{"compound": "Sr4Ag3Sn", "space_group": "Pmm2", "system": "+3% biaxial strain in the (001) plane, other dimensions held", "method": "DFT-PBEsol", "remark": "doubtful", "strain energy [meV atom⁻¹]": 11.56}
{"compound": "Hg4STe3", "space_group": "P-43m", "system": "-1.5% biaxial strain in the (001) plane", "method": "hybrid DFT (HSE06)", "calculated electronic band gap [eV]": 0.0}
{"compound": "C6H13ClN2", "space_group": "Cmc21", "method": "rVV10", "conduction-band effective mass [m0]": 1.37}
{"compound": "Cd4PbSe5", "space_group": "Imm2", "method": "TM", "calculated direct band gap [eV]": 1.560}